Calculated properties

| crystal | space group | system | method | remark | result |
|---|---|---|---|---|---|
| Si0.5Ge0.5(100), with OH on each dimer's Si and H on its Ge, on alternate sides of the row | - | reaction O-H* + ZnEt2 → O-ZnEt* + C2H6 (first ligand exchange), 1.22 nm² cell | transition-state theory on ωB97M-V//r2SCAN+rVV10 | r2SCAN+rVV10 missed its lab check on barriers; one random arrangement of the alloy | log10 of the number of barrier crossings per second per free site from the gas at 1 Torr, 100 °C -2.0; log10 of the number of barrier crossings per second per free site from the gas at 1 Torr, 200 °C -1.7; log10 of the number of barrier crossings per second per free site from the gas at 1 Torr, 300 °C -1.4; log10 of the number of barrier crossings per second per free site from the gas at 1 Torr, 400 °C -1.2; base-10 logarithm of the rate constant (s⁻¹) at 100 °C, with the adsorbed state as the initial state 0.6; base-10 logarithm of the rate constant (s⁻¹) at 200 °C, with the adsorbed state as the initial state 3.2 |
| bixbyite In2O3 | Ia-3 | Ti on In's site next to interstitial O, charge +2, spin 1/2, on the In site with 6 O at a mean 2.19 Å, about C1 symmetry, nucleus: In with 6 O at 2.08 to 2.29 Å, 3.21 Å from the atom with the most spin | DD-PBE0 on HSE06 geometries | the isotropic part lacks core polarization | indium-115 isotropic HFC constant -16.8 MHz; anisotropic ¹¹⁵In hyperfine interaction constant b (A∥ = a + 2b) -0.33 MHz |
| amorphous In-Ga-Zn oxide (In:Ga:Zn = 1:3:6) | - | Zn atom (neighbours O at 1.83 and 1.87 Å; nearest metal Ga at 2.62 Å; 2.04 Å from the defect) at an O vacancy holding one H (charge 0; as H on metal; the missing O was bonded to 2 Ga and 2 Zn; nearest metals Zn at 2.0 Å, Zn at 2.1 Å, Ga at 2.1 Å, Ga at 2.3 Å and Zn at 3.1 Å) | HSE06 on r2SCAN geometries | a learned potential made the glass; this form is never the stable one in HSE06 | s contribution to the local spin moment in the PAW sphere 0.042 electrons; p spin population ρ$_{p}$ inside the atom's PAW sphere 0.064 electrons; l = 2 spin population in the atom's PAW augmentation sphere 0.023 electrons |
| Ru4 cluster adsorbed on monolayer MoTe$_{2}$ | - | most stable structure that is 3D or stands on the surface | r2SCAN+rVV10 | - | shortest Ru-Ru distance in the cluster 2.41 angstrom; shortest distance to a surface Te atom 2.49 angstrom; overall charge state of the cluster from Bader charge analysis -0.24 e; Hirshfeld-partitioned net spin moment on the supported cluster 1.5 Bohr magnetons; cluster/support interaction energy with the isolated cluster kept at its adsorbed geometry (positive for attraction) 5.25 eV |
| Pb/Ru(0001) (single adatom) | - | - | DFT-PBEsol | the same calculation in r2SCAN+rVV10 missed its lab check on metal adatoms | adatom binding energy relative to the free atom (negative = bound) -4.473 eV |
| AlN(10$\bar{1}$0) with one OH adsorbed at each top-layer Al site and one H at each top-layer N site | - | Cl atom (bonded to Zr; one of 4 alike) of intact adsorbed ZrCl4, areal coverage of 1.08 per square nanometer | HSE06 ΔSCF on r2SCAN+rVV10 geometries | not checked against measurements; the surface is metastable, as it has a lower form | E$_{B}$(Cl 2p3/2) − E$_{B}$(Cl 2p3/2, Cl bonded to Zr in ZrCl$_{4}$ gas) -2.82 eV |
| SiHCl3 adsorbed on Si-terminated tetragonal MoSi2(112) precovered with 1.8 C6H6 per nm² | - | 1.65 nm² cell | rev-vdW-DF2 | this method missed its lab check on clean surfaces; the clean surface's cell may differ in width | coverage-induced change in adsorption energy from the clean surface (positive if weaker) -0.21 eV |
| alpha-Al2O3 | R-3c | interstitial N, net spin 0 μB at charge +3 and 1 μB at charge +2 | HISS | the same atoms are lower as another defect; such values missed their lab check | Franck–Condon energy E$_{FC}$ in final charge state +3, from the ground-state geometry of initial charge state +2 2.77 eV; Huang–Rhys factor in charge state +3, starting from the geometry of charge state +2 32; ħΩ (charge +3, +3/+2 configuration coordinate) 83 meV; Franck–Condon energy E$_{FC}$ in final charge state +2, from the ground-state geometry of initial charge state +3 6.44 eV; Huang–Rhys factor in charge state +2, starting from the geometry of charge state +3 130; ħΩ (charge +2, +3/+2 configuration coordinate) 49 meV |
| ZnO (P63mc) with P on 2.78% of the Zn sites (1.2×10²¹ cm⁻³) | - | periodic array of neutral dopants, at the undoped r2SCAN lattice, site symmetry m, no spin-orbit coupling | HSE06 on r2SCAN geometries | this method missed its lab check; another form is close in energy, and other methods may prefer it | E$_{F}$ − E$_{V}$ 3.624 eV; upward shift of the absorption onset energy 1.255 eV; optical (conductivity) effective mass of electrons 0.474 m_0; unscreened plasma energy ħω_p 1.85 eV |
| amorphous In-Zn oxide (In:Zn = 2:1) | - | H atom (neighbours In at 1.80 Å (which has 4 O), In at 1.87 Å (5 O); nearest O at 2.81 and 2.88 Å) at an O vacancy holding one H (charge +1; as H on metal; the missing O was bonded to 3 In; nearest metals In at 1.7 Å, In at 2.0 Å, In at 3.3 Å, Zn at 3.5 Å and In at 3.6 Å) | DFT (r2SCAN) | such values missed their lab check, which had only other elements; a learned potential made the glass; includes a lasting rearrangement of the glass | nuclear quadrupole coupling constant C_Q of ²H 0.084 MHz; η$_{Q}$ 0.11 |
| alpha-quartz silicon(IV) oxide | - | Hf$_\text{Si}$-Na$_\text{i}$ associate, spin magnetic moments of 0 and 1 μB in charge states +1 and 0, respectively | HISS | one charge is never the lowest (negative U) | ΔQ (+1/0) 4.73 amu^½ Å; peak atomic displacement for the +1/0 charge-state pair 0.41 angstrom |
| In-Ga-Zn oxide (amorphous, 4:1:1 metal atomic ratio) | - | Ga atom (bonded to 4 O at 1.82 to 1.88 Å), no defects, quench #5 | DFT (r2SCAN) | such values missed their lab check; a learned potential made the glass | quadrupole interaction constant C_Q of the ⁷¹Ga nucleus 15.0 MHz; η$_{Q}$ 0.54 |